Computed values

| crystal | symmetry | case | method | remark | result |
|---|---|---|---|---|---|
| L12 Rh3Ta | Pm-3m | relaxed using the r2SCAN functional | LAK + Boltzmann transport with a constant mean free path | not checked against measurements | three-axis-averaged transverse orbital Δρ/ρ(0) at Bℓ = 100 T nm (ℓ the mean free path) 0.32 %; three-axis-averaged transverse orbital Δρ/ρ(0) at Bℓ = 1000 T nm (ℓ the mean free path) 20 %; longitudinal orbital MR (three-axis average, field × mean free path = 100 T nm) 0.063 %; longitudinal orbital MR (three-axis average, field × mean free path = 1000 T nm) 1.1 % |
| substitutional N at the O site in a-InGaZnO with In:Ga:Zn = 10:1:1 | - | in place of an O atom that had three In neighbors at 2.09, 2.15 and 2.18 Å, Fermi level at the bottom of the conduction band, with 1/2 N2 and 1/2 O2 as references | HSE06 hybrid DFT | a learned potential made the glass; not checked against measurements, and a related check on crystals missed; one site in one model | ΔEf (charge +1) 5.11 eV; ΔEf (charge -1) 4.29 eV |
| one N atom replacing one O atom in a-InGaZnO4 at a reduced density of 5.24 g/cm³ | - | 3-site mean, cations around the defect anion: 2 Ga and 1 Zn, EC − EF = 0, ref. ½N2 and ½O2 | HSE06 hybrid DFT | a learned potential made the glass; not checked against measurements, and a related check on crystals missed | ΔEf (charge -1) 4.14 eV |
| gas-phase reaction Al(acac)(CH3)2 → Al(CH3C(O)CHC(CH2)O)(CH3) + CH4 | - | acac: acetylacetonate | r²SCAN-D4//PBE0-D3(BJ) | the same calculation in ωB97M-V missed its lab check on main-group barriers | one-step enthalpy of activation, 298 K 206.2 kJ/mol |
| water-solvated [Cu(CHO2)(H2O)3] complex | - | tetrahedral, singlet, ligand bound by 1 carboxyl O; ligand, in any protonation state: formate | ωB97M-V/SMD//B3LYP-D4 with 12 explicit outer waters | - | total outer-water charge (IAO) 0.00 e |
| Cu(100) (clean surface) | - | ordered monolayer of the phosphonic acid C8H19O3P (R-PO(OH)2 → RPO3* + H2, R = octyl) | r²SCAN+rVV10 on rev-vdW-DF2 geometries | not checked against measurements; a small difference, which magnifies errors | reaction energy ΔEr per molecule inserted into the monolayer (from 3.94 to 4.51 molecules/nm², negative if downhill) 0.0 eV; reaction energy ΔEr per molecule inserted into the monolayer (from 4.51 to 5.26 molecules/nm², negative if downhill) 2.5 eV |
| ordered Hf0.5Zr0.5O2 | Cmmm | W at an interstitial site | r²SCAN with HSE06 band edges | a lower state may be missing; an unsure finite-size correction | zero-phonon line for hole capture in charge state +3 2.80 eV; structural relaxation energy after a defect of charge +3 captures a hole 1.01 eV; mean phonon energy Eph for capture of a hole by the +3 charge state 64 meV; Huang–Rhys factor (lower bound) for hole capture in the +3 charge state 15.7; crossing-point barrier for nonradiative multiphonon hole capture by the center in charge state +3 0.79 eV; emission linewidth at 300 K for hole capture by the +3 charge state 0.65 eV |
| I3Nb | P6_3/mcm | - | RPBE//rev-vdW-DF2 | not checked against measurements; has imaginary modes; open d shells are described poorly without a U | E_f (from solid Nb and I₂ gas) -0.44 eV/atom |
| amorphous organosilicate dielectric (SiCOH) with a CH2 bridge fraction of 0.25 (model composition Si32C16O48H32) | - | reaction Si-O + HBr → Si-Br + H-O of one molecule with one Si-O bond, minimum from a search over such bonds | r²SCAN+rVV10 | this method missed its lab check on reaction energies; the glass is a bond-switching model | overall reaction energy from the free gas molecule and guest-free glass to the product (negative if downhill) -0.02 eV |
| RhSi | P2_13 | exactly stoichiometric | RPBE + transition-state theory with r²SCAN vibrations | the same calculation in r2SCAN missed its lab check on diffusion in compounds; a lower path may exist | local Arrhenius slope at 300 °C, as an activation energy, of the net-transport (not tracer) diffusivity of Rh 3.06 eV; log10 of the mass-transport (non-tracer) diffusion coefficient of Rh in cm²/s at 100 °C -41.3; log10 of the mass-transport (non-tracer) diffusion coefficient of Rh in cm²/s at 300 °C -26.9; log10 of the mass-transport (non-tracer) diffusion coefficient of Rh in cm²/s at 400 °C -22.9 |
| gas-phase reaction InCl3(PMe3) → InCl3 + PMe3 | - | - | r²SCAN-D4//PBE0-D3(BJ) | this method missed its lab check | bond dissociation enthalpy, ΔH_298 146.1 kJ/mol |
| ReSiTa | Ima2 | at the r2SCAN equilibrium geometry, lattice constants ordered c < a < b | r2SCAN meta-GGA | - | a-axis ρ₀λ figure of merit in the constant-mean-free-path approximation 46.4 ×10⁻¹⁶ Ω m²; ρ₀λ product along b (constant mean free path approximation) 41.0 ×10⁻¹⁶ Ω m²; (ρ₀λ)_c, constant mean free path 63.7 ×10⁻¹⁶ Ω m²; ρλ (constant λ, from direction-averaged σ) 48.7 ×10⁻¹⁶ Ω m² |